GaAl3As2PSb in Pm, +0.5% biaxial strain in the (001) plane / HSE (remark: without LO-TO splitting) / highest optical phonon frequency at Γ 412 cm^-1
InAl5P6 in R3 / HSE / lowest optical phonon frequency at Γ (imaginary shown as negative) 89.08 cm^-1
As2 S6 Ti1 in R3, -1.5% equibiaxial strain in (0001) / rVV10 / E_strain 2.557 meV atom⁻¹ / avg. in-plane stress (+ = tension) -1.149 GPa
Ba1 Ca1 Se4 Sr2 in P2/m, ε = -3% along [100], all other strain components zero / mBEEF / E_strain 7.789 meV atom⁻¹ / σ (uniaxial, tension positive) -2.549 GPa
Bi1 Ga1 O4 in Cmmm / BEEF-vdW (remark: without LO-TO splitting) / highest optical phonon frequency at Γ 637 cm^-1
C1 Si1 W2 in Imm2 / r²SCAN / lattice constant a 2.980 Å / b lattice parameter 6.539 Å / c-axis lattice parameter 5.246 Å / mass density 13.25 g/cm^3 / mean distance to the closest neighbouring atom 2.276 Å
Co6 In2 Sc3 Zn1 in C2/m / r²SCAN / density of states N(E) averaged over approximately EF ± 0.4 eV 0.599 states/eV per atom
Ag1 Au2 Ga1 in I4/mmm, keeping the Pt2AgGa lattice / LDA / density of states N(E) averaged over approximately EF ± 0.2 eV 0.315 states/eV per atom
Ag1 In1 Ni2 Sb1 in P3m1 / PET-OMat-S (machine-learned potential) (remark: without LO-TO splitting) / highest optical phonon frequency at Γ 220 cm^-1
TaNb2Mn in Immm / MACE-MPA-0 (machine-learned potential) / shear modulus (VRH average) 69.59 GPa / polycrystalline Young's modulus (Hill) 188.3 GPa / νH 0.353 / longitudinal sound velocity vl (polycrystalline) 5.336 km/s / transverse elastic wave velocity in the polycrystal 2.545 km/s / θD from the mean sound velocity 336.2 K
Ni1 Te4 V2 in C2/m / MACE-MPA-0 (machine-learned potential) / ΔHf -0.29 eV atom⁻¹
Mg2Zn5S7 in R3m / r²SCAN / lowest optical phonon frequency at Γ (imaginary shown as negative) 32.09 cm^-1